Formula	System	Method	Remark	Result
bare W(110)	reaction SiMe3(OMe) → C4H11OSi* + H* (by C-H scission; SiMe3(OMe) = methoxytrimethylsilane), 1.13 nm² cell, gas at 10 Pa	transition-state theory on rev-vdW-DF2//r2SCAN+rVV10	this method missed its lab check on sticking probabilities; assumes that the H is carried off	common logarithm of the net per-site reaction rate in s⁻¹ at 150 °C, competition from other reactions ignored 4.3; common logarithm of the net per-site reaction rate in s⁻¹ at 250 °C, competition from other reactions ignored 3.6; common logarithm of the net per-site reaction rate in s⁻¹ at 350 °C, competition from other reactions ignored 2.8; common logarithm of the net per-site reaction rate in s⁻¹ at 450 °C, competition from other reactions ignored 2.2
bare Ru(0001)	reaction Ru(dmbd)(CO)3 → Ru(dmbd)(CO)3* (between the inhibitors; Ru(dmbd)(CO)3 = tricarbonyl(2,3-dimethylbutadiene)ruthenium) at a full inhibitor layer of acetylacetone (enol) (bound by Hacac → C5H7O2* + ½ H2; 2.5 per nm²), less one molecule per cell,, 1.57 nm² cell, gas at 10 Pa	transition-state theory on r2SCAN+rVV10	not checked against measurements; from a constrained structure, not a true saddle; other bonds change too; the top may be a constrained point on the way into the layer; with estimated vibrations	common logarithm of the net per-site reaction rate in s⁻¹ at 150 °C, competition from other reactions ignored 3.0; common logarithm of the net per-site reaction rate in s⁻¹ at 250 °C, competition from other reactions ignored 2.0; common logarithm of the net per-site reaction rate in s⁻¹ at 350 °C, competition from other reactions ignored 1.3
clean Co(0001) surface	reaction [C5H14NSi]* + Ru(EtCp)2 → EtCp* + [C5H14NSi]Ru(EtCp)* (Ru(EtCp)2 = bis(ethylcyclopentadienyl)ruthenium) at a full inhibitor layer of (dimethylamino)trimethylsilane (bound by SiMe3(NMe2) → SiC5H14N* + ½ H2; 2.0 per nm²), less one molecule per cell,, surface cell area 1.47 nm², p = 10 Pa	transition-state theory on optB88-vdW//r2SCAN+rVV10	not checked against measurements; from a constrained structure, not a true saddle; the final products' energy is unknown; with estimated vibrations	common logarithm of the net per-site reaction rate in s⁻¹ at 150 °C, competition from other reactions ignored -34.8; common logarithm of the net per-site reaction rate in s⁻¹ at 250 °C, competition from other reactions ignored -26.5; common logarithm of the net per-site reaction rate in s⁻¹ at 350 °C, competition from other reactions ignored -22.3
NH2/NH-terminated amorphous Si3N4 (4.3 NH2/nm², 4.3 NH/nm²)	reaction N-H* + MoO2Cl2 → N-MoO2Cl* + HCl at a full inhibitor layer of pinacolborane (bound by HBpin + H* → BC6H12O2* + H2; 1.7 per nm²), surface cell area 1.16 nm², p = 10 Pa	transition-state theory on r2SCAN+rVV10	not checked against measurements; an unconfirmed saddle; its edge-sharing tetrahedra may be unusually reactive; one patch of a glass that a learned potential made; the slab has a lower form; with estimated vibrations	common logarithm of the net per-site reaction rate in s⁻¹ at 250 °C, competition from other reactions ignored -4.3; common logarithm of the net per-site reaction rate in s⁻¹ at 400 °C, competition from other reactions ignored -3.6; common logarithm of the net per-site reaction rate in s⁻¹ at 550 °C, competition from other reactions ignored -3.2
bare TiN(100)	reaction MoCl5 → MoCl4* + Cl* at a full inhibitor layer of methanethiol (bound by MeSH → CH3S* + ½ H2; 6.2 per nm²), 1.78 nm² cell, gas at 10 Pa	transition-state theory on optB88-vdW//r2SCAN+rVV10	not checked against measurements; from a constrained structure, not a true saddle; its electronic state is in doubt; other bonds change too; the adsorbed precursor is ionized, so this holds only at about one per cell; the product can fall back, so it assumes a further step that takes 1 s; the rate leaves out the wait in a deeper state, so may be far too fast; the top may be a constrained point on the way into the layer; with estimated vibrations	common logarithm of the net per-site reaction rate in s⁻¹ at 250 °C, competition from other reactions ignored 4.1; common logarithm of the net per-site reaction rate in s⁻¹ at 400 °C, competition from other reactions ignored 1.2; common logarithm of the net per-site reaction rate in s⁻¹ at 550 °C, competition from other reactions ignored -1.7
amorphous Al2O3 surface bearing 7.2 OH groups per nm²	reaction OH* + MeSO3H → O3SMe* + H2O (MeSO3H = methanesulfonic acid), surface cell area 1.11 nm², p = 10 Pa	transition-state theory on rev-vdW-DF2//r2SCAN+rVV10	this method missed its lab check on sticking probabilities; an upper limit; no saddle was found; one patch of a glass that a learned potential made; the slab has a lower form; with estimated vibrations	common logarithm of the net per-site reaction rate in s⁻¹ at 150 °C, competition from other reactions ignored 4.2; common logarithm of the net per-site reaction rate in s⁻¹ at 250 °C, competition from other reactions ignored 4.0; common logarithm of the net per-site reaction rate in s⁻¹ at 350 °C, competition from other reactions ignored 3.7; common logarithm of the net per-site reaction rate in s⁻¹ at 450 °C, competition from other reactions ignored 3.5
clean Cu(111) surface	reaction [CH3S]* + HfCl4 → Cl* + [CH3S]HfCl3 at a full inhibitor layer of methanethiol (bound by MeSH → CH3S* + ½ H2; 6.1 per nm²), surface cell area 1.48 nm², p = 10 Pa	transition-state theory on rev-vdW-DF2//r2SCAN+rVV10	not checked against measurements; from a constrained structure, not a true saddle; the separated products may be too high; with estimated vibrations	common logarithm of the net per-site reaction rate in s⁻¹ at 150 °C, competition from other reactions ignored -4.1; common logarithm of the net per-site reaction rate in s⁻¹ at 250 °C, competition from other reactions ignored -2.3; common logarithm of the net per-site reaction rate in s⁻¹ at 350 °C, competition from other reactions ignored -1.1
Si(100)-(2×1):H with one H per dimer atom	reaction HfCp(OMe)3 → Hf(C5H5)(OMe)2* + OMe* (opening one of the surface's Si-Si bonds; HfCp(OMe)3 = (cyclopentadienyl)trimethoxohafnium), surface cell area 1.18 nm², p = 10 Pa	transition-state theory on HSE06-D3(BJ)//r2SCAN+rVV10	r2SCAN+rVV10 missed its lab check on sticking probabilities; a lower path may exist; the product can fall back, so it assumes a further step that takes 1 s; with estimated vibrations	common logarithm of the net per-site reaction rate in s⁻¹ at 150 °C, competition from other reactions ignored -28.6; common logarithm of the net per-site reaction rate in s⁻¹ at 250 °C, competition from other reactions ignored -26.5; common logarithm of the net per-site reaction rate in s⁻¹ at 350 °C, competition from other reactions ignored -25.0; common logarithm of the net per-site reaction rate in s⁻¹ at 450 °C, competition from other reactions ignored -23.9
amorphous SiO2 surface bearing 4.1 OH groups per nm²	reaction O-[C3H9Si]* + SiH2(NEt2)2 → O-SiH2(NEt2)* + [C3H9Si]NEt2 (SiH2(NEt2)2 = bis(diethylamino)silane) at a full inhibitor layer of (dimethylamino)trimethylsilane (bound by SiMe3(NMe2) + H* → SiC3H9* + C2H7N; 2.8 per nm²), surface cell area 1.45 nm², p = 10 Pa	transition-state theory on optB88-vdW//r2SCAN+rVV10	not checked against measurements; a higher saddle may lie on the way; an unconfirmed saddle; one patch of a glass that a learned potential made; the by-product is still bonded; the slab has a lower form; with estimated vibrations	common logarithm of the net per-site reaction rate in s⁻¹ at 250 °C, competition from other reactions ignored -16.5
native oxide of tungsten, modeled as amorphous WO3 with 4.1 OH per nm²	reaction [C2H3O2]* + HfCl4 → Cl* + [C2H3O2]HfCl3 at a full inhibitor layer of acetic acid (bound by AcOH + OH* → C2H3O2* + H2O; 3.4 per nm²), surface cell area 1.46 nm², p = 10 Pa	transition-state theory on ωB97M-V//r2SCAN+rVV10	not checked against measurements; an unconfirmed saddle; one patch of a glass that a learned potential made; with estimated vibrations	common logarithm of the net per-site reaction rate in s⁻¹ at 150 °C, competition from other reactions ignored -10.7; common logarithm of the net per-site reaction rate in s⁻¹ at 250 °C, competition from other reactions ignored -6.3; common logarithm of the net per-site reaction rate in s⁻¹ at 350 °C, competition from other reactions ignored -5.1
clean Mo(110) surface	reaction [O]* + Mo(NMe2)4 → NMe2* + [O]Mo(NMe2)3 (Mo(NMe2)4 = tetrakis(dimethylamido)molybdenum) at a full inhibitor layer of acetic acid (bound by AcOH → C2H3O* + O* + ½ H2; 3.9 per nm²), surface cell area 1.54 nm², p = 10 Pa	transition-state theory on rev-vdW-DF2//r2SCAN+rVV10	not checked against measurements; from a constrained structure, not a true saddle; the adsorbed precursor is ionized, so this holds only at about one per cell; the true top may be higher; with estimated vibrations	common logarithm of the net per-site reaction rate in s⁻¹ at 150 °C, competition from other reactions ignored -14.2; common logarithm of the net per-site reaction rate in s⁻¹ at 250 °C, competition from other reactions ignored -12.5; common logarithm of the net per-site reaction rate in s⁻¹ at 350 °C, competition from other reactions ignored -11.3
Mo native oxide, modeled as a-MoO3 with 4.1 OH/nm²	reaction O-H* + Hf(NMe2)4 → O-Hf(NMe2)3* + HNMe2 (Hf(NMe2)4 = tetrakis(dimethylamido)hafnium), surface cell area 1.46 nm², p = 10 Pa	transition-state theory on optB88-vdW//r2SCAN+rVV10	r2SCAN+rVV10 missed its lab check on sticking probabilities; a structure isn't fully relaxed; an electron probably moves on adsorption; an upper limit; its electronic state is in doubt; no saddle was found; one patch of a glass that a learned potential made; the path was followed in a higher electronic state	common logarithm of the net per-site reaction rate in s⁻¹ at 150 °C, competition from other reactions ignored 4.1; common logarithm of the net per-site reaction rate in s⁻¹ at 250 °C, competition from other reactions ignored 4.1; common logarithm of the net per-site reaction rate in s⁻¹ at 350 °C, competition from other reactions ignored 4.0; common logarithm of the net per-site reaction rate in s⁻¹ at 450 °C, competition from other reactions ignored 4.0
hydroxylated monoclinic ZrO2(-111), with 4.5 bridging OH per nm²	reaction Ru(tmm)(CO)3 → Ru(tmm)(CO)2* + CO (Ru(tmm)(CO)3 = tricarbonyl(trimethylenemethane)ruthenium), 1.33 nm² cell, gas at 10 Pa	transition-state theory on rev-vdW-DF2//r2SCAN+rVV10	this method missed its lab check on sticking probabilities	common logarithm of the net per-site reaction rate in s⁻¹ at 150 °C, competition from other reactions ignored -12.5; common logarithm of the net per-site reaction rate in s⁻¹ at 250 °C, competition from other reactions ignored -10.3; common logarithm of the net per-site reaction rate in s⁻¹ at 350 °C, competition from other reactions ignored -8.8; common logarithm of the net per-site reaction rate in s⁻¹ at 450 °C, competition from other reactions ignored -7.6
model native oxide of Cu: Cu2O(100), bridging OH coverage 5.6 per nm²	reaction O-H* + Ru(tmm)(CO)3 → O-Ru(CO)3(tmm·H)* (Ru(tmm)(CO)3 = tricarbonyl(trimethylenemethane)ruthenium) at a full inhibitor layer of butanethiol (bound by BuSH + OH* → C4H9S* + H2O; 5.6 per nm²), less one molecule per cell,, surface cell area 1.43 nm², p = 10 Pa	transition-state theory on optB88-vdW//r2SCAN+rVV10	not checked against measurements; from a constrained structure, not a true saddle; the final products' energy is unknown; with estimated vibrations	common logarithm of the net per-site reaction rate in s⁻¹ at 150 °C, competition from other reactions ignored -49.3; common logarithm of the net per-site reaction rate in s⁻¹ at 250 °C, competition from other reactions ignored -40.0; common logarithm of the net per-site reaction rate in s⁻¹ at 350 °C, competition from other reactions ignored -33.7
wurtzite CoO(0001) with 5.7 bridging OH per nm² (a model of native cobalt oxide)	reaction SiMe3(NMe2) → SiMe3* + NMe2* (SiMe3(NMe2) = (dimethylamino)trimethylsilane), surface cell area 1.40 nm², p = 10 Pa	transition-state theory on r2SCAN+rVV10	this method missed its lab check on sticking probabilities; a higher saddle may lie on the way; no saddle was found; the product can fall back, so it assumes a further step that takes 1 s; with estimated vibrations	common logarithm of the net per-site reaction rate in s⁻¹ at 150 °C, competition from other reactions ignored -2.4; common logarithm of the net per-site reaction rate in s⁻¹ at 250 °C, competition from other reactions ignored -4.7; common logarithm of the net per-site reaction rate in s⁻¹ at 350 °C, competition from other reactions ignored -6.2; common logarithm of the net per-site reaction rate in s⁻¹ at 450 °C, competition from other reactions ignored -7.3
amorphous HfO2 surface bearing 6.7 OH groups per nm²	reaction Ru(tmm)(CO)3 → Ru(tmm)(CO)2* + CO (Ru(tmm)(CO)3 = tricarbonyl(trimethylenemethane)ruthenium) at a full inhibitor layer of butanethiol (bound by BuSH + OH* → C4H9S* + H2O; 3.3 per nm²), less one molecule per cell,, surface cell area 1.19 nm², p = 10 Pa	transition-state theory on ωB97M-V//r2SCAN+rVV10	not checked against measurements; a higher saddle may lie on the way; a spectator ligand has slipped on or left its metal; an unconfirmed saddle; one patch of a glass that a learned potential made; the separated products may be too high; with estimated vibrations	common logarithm of the net per-site reaction rate in s⁻¹ at 150 °C, competition from other reactions ignored -10.8